Simulation summary

When the etch step (*Si)2(*SiH)Si(NH2) + H2O(g) → (*Si)2Si(NH2)(OH) + *SiH2 (H2O breaking the Si-Si dimer bond) on NH2/H-terminated Si(100)-(2×1) (one of each per dimer, all NH2 on one side of the row) (1.18 nm² supercell) is calculated with HSE06-D3(BJ)//r2SCAN+rVV10 (remark: its k-points omit Γ, so the gap may be too wide), the calculated energy gap E_g of the thin slab with its surface states prior to the reaction is 1.96 eV, the vacuum-aligned HOMO level of the starting slab is -4.84 eV, the slab conduction band minimum (CBM) including surface states, relative to vacuum, before reaction is -2.87 eV, the calculated post-step slab gap (thin slab, incl. surface states, free of gaseous products) is 2.02 eV, the highest occupied eigenvalue of the reacted slab, referenced to the vacuum level, with no gas-phase products present is -4.77 eV and the lowest unoccupied eigenvalue of the reacted slab, referenced to the vacuum level, with no gas-phase products present is -2.75 eV.

When the etch step (*Ge)2(*GeH)Ge(OH) + HBr(g) → (*Ge)2(*GeH)GeBr + H2O(g) (HBr replacing OH) on OH/H-terminated Ge(100)-(2×1) (one of each per dimer, all OH on one side of the row) (Ge with initial-state bonds to O at 1.80 Å and to Ge at 2.44, 2.45 and 2.52 Å, 1.80 Å bond cleaving, in a 1.28 nm² cell) is calculated with HSE06-D3(BJ)//r2SCAN+rVV10 (remark: its k-points omit Γ, so the gap may be too wide; the saddle covers only a later part of the step), the calculated gap between the highest occupied and lowest unoccupied levels of the thin slab at the TS, including surface states is 1.59 eV.

When the etch step (*Si)GeF3 + HF(g) → *SiH + GeF4(g) (HF breaking the last Ge-Si back bond; once the site has reacted with 2 F2) on F/Si0.5Ge0.5(100)-(2×1) at a coverage of one F on each dimer atom (at the Ge that starts bonded to F at 1.70, F at 1.76, F at 1.76, F at 2.27 and Si at 2.37 Å, whose 2.37 Å bond breaks, 1.22 nm² cell) is calculated with r2SCAN+rVV10 (remark: its k-points omit Γ, so the gap may be too wide; may include the relief of strain in an etched pit; one random arrangement of the alloy; other bonds change too), the calculated post-step slab gap (thin slab, incl. surface states, free of gaseous products) is 1.65 eV.

We ran HSE06-D3(BJ)//r2SCAN+rVV10 on the reaction O-Ta(NtBu)(NEt2)2* + H2O → O-Ta(NtBu)(NEt2)(OH)* + HNEt2 (co-reactant's ligand exchange; following O-H* + Ta(NtBu)(NEt2)3 → O-Ta(NtBu)(NEt2)2* + HNEt2; the grafted Ta is bonded to one O and two OH of the surface) on hydroxylated α-Al2O3(0001) surface with 15.3 nm⁻² of bridging OH (1.37 nm² surface cell) and found that its calculated initial band gap E_g of the thin slab with its surface states is 4.30 eV, its vacuum-referenced highest occupied level of the unreacted slab is -5.21 eV, its lowest unoccupied orbital energy of the unreacted slab on the vacuum scale is -0.91 eV, its calculated gap between the highest occupied and lowest unoccupied levels of the thin slab at the transition state (surface states included) is 4.85 eV, its calculated E_LUMO − E_HOMO of the thin slab after the step (surface states counted, any volatile product removed) is 4.65 eV and its E_HOMO (slab, vs. vacuum, after reaction, any gas product removed) is -5.49 eV.